With rev-vdW-DF2, we obtain for Al$_2$VTi$_3$C$_2$ (space group P$\bar{3}$m1) (remark: doubtful: it includes the strain energy of another functional's geometry) a ΔH$_f$ of -0.71 eV/atom.

Calculations on BiSbSTe$_2$ (space group Cm) with SCAN (remark: doubtful: it includes the strain energy of another functional's geometry) yield a ΔH$_f$ of -0.14 eV/atom.

Calculations on Pd$_4$PtNb (space group Cmmm) with OFR2 (remark: doubtful: it includes the strain energy of another functional's geometry) yield a ΔH$_f$ of -0.41 eV/atom.

Calculations on ordered Ba$_{0.5}$Ca$_{0.5}$Sc$_4$Ga$_5$ (space group I4/mmm) with PET-OMAD-S (machine-learned potential) yield a ΔH$_f$ of -0.56 eV/atom.

With SevenNet-l3i5 (machine-learned potential), we obtain for GaPtBa (space group P4/nmm) a ΔH$_f$ of -0.80 eV/atom.

With r2SCAN, we obtain for ordered Mg$_{0.2}$Cd$_{0.8}$Se$_{0.2}$Te$_{0.8}$ (space group Cm) a ΔH$_f$ of -0.70 eV/atom.

Calculations on Zn2VO4 (space group Fd-3m) with r2SCAN yield a ΔH$_f$ of -2.01 eV/atom.

With r2SCAN+SOC, we obtain for PdRhSc$_2$ (space group P4/mmm) (remark: doubtful: it includes the strain energy of another functional's geometry) a ΔH$_f$ of -1.00 eV/atom.

With PBEsol, we obtain for Ga$_6$PdRu$_5$ (space group Immm) a ΔH$_f$ of -0.40 eV/atom.

With r2SCAN, we obtain for RhZnYGe$_2$ (space group I$\bar{4}$m2) a ΔH$_f$ of -0.71 eV/atom.

With r2SCAN, we obtain for GaZn$_2$NaO$_4$ (space group I$\bar{4}$2m) a ΔH$_f$ of -1.84 eV/atom.

With r2SCAN, we obtain for Ti2Se3 (space group R-3c) a ΔH$_f$ of -1.31 eV/atom.

Calculations on ordered In$_{0.4}$Al$_{0.6}$As$_{0.8}$Sb$_{0.2}$ (space group Imm2) with r2SCAN yield a ΔH$_f$ of -0.45 eV/atom.

Calculations on CuCdSi$_2$P$_4$ (space group I$\bar{4}$) with PBEsol yield a ΔH$_f$ of -0.15 eV/atom.

Calculations on lukechangite-(Ce) (Ce$_2$Na$_3$C$_4$O$_{12}$F) with HSE06 (remark: doubtful: it includes the strain energy of another functional's geometry) yield a ΔH$_f$ of -2.35 eV/atom.

With HSE06, we obtain for IrHf$_2$ (space group I4/mmm) (remark: doubtful: it includes the strain energy of another functional's geometry) a ΔH$_f$ of -0.78 eV/atom.

Calculations on BiInMg$_2$ (space group Pmmn) with SOGGA yield a ΔH$_f$ of -0.11 eV/atom.

With LDA, we obtain for PbHgMgSiP$_4$ (space group I$\bar{4}$) a ΔH$_f$ of -0.14 eV/atom.

Calculations on ordered Mg$_{0.4}$Zn$_{0.6}$S$_{0.8}$Se$_{0.2}$ (space group I$\bar{4}$m2) with r2SCAN+D3(BJ) (remark: doubtful: it includes the strain energy of another functional's geometry) yield a ΔH$_f$ of -1.23 eV/atom.

With r2SCAN, we obtain for ScAgHfSe4 (space group Imma) a ΔH$_f$ of -1.41 eV/atom.

Calculations on Sc6ZnTe2 (space group P-62m) with LDA (remark: doubtful: it includes the strain energy of another functional's geometry) yield a ΔH$_f$ of -0.70 eV/atom.

Calculations on Zr$_2$Nb$_2$B$_3$ (space group C2/m) with HSE06 yield a ΔH$_f$ of -0.59 eV/atom.

With r2SCAN, we obtain for Y3Ir2NiAl3 (space group P-62m) a ΔH$_f$ of -0.86 eV/atom.

Calculations on RhRuZr$_2$ (space group Amm2) with rVV10 (remark: doubtful: it includes the strain energy of another functional's geometry) yield a ΔH$_f$ of -0.67 eV/atom.

With r2SCAN, we obtain for BiIrY (space group P$\bar{6}$2m) a ΔH$_f$ of -0.71 eV/atom.

Calculations on Y$_8$Ge$_3$Se$_5$ (space group R$\bar{3}$m) with r2SCAN (remark: doubtful: it includes the strain energy of another functional's geometry) yield a ΔH$_f$ of -1.78 eV/atom.

Calculations on Ga$_3$V (space group I4/mmm) with PBEsol yield a ΔH$_f$ of -0.22 eV/atom.

With optB88-vdW, we obtain for ordered Hf$_{0.5}$Ti$_{0.5}$Ni$_4$ (space group P4/m) a ΔH$_f$ of -0.33 eV/atom.

Calculations on In$_6$Mg$_5$Sr (space group Cmmm) with r2SCAN yield a ΔH$_f$ of -0.19 eV/atom.

Calculations on Sc2HfIr3 (space group P4/mmm) with PBEsol yield a ΔH$_f$ of -0.98 eV/atom.

With HSE06, we obtain for GaZnMg (space group P$\bar{6}$m2) (remark: doubtful: it includes the strain energy of another functional's geometry) a ΔH$_f$ of -0.09 eV/atom.

With SevenNet-0 (machine-learned potential), we obtain for FeZr$_3$ (space group Cmcm) a ΔH$_f$ of -0.11 eV/atom.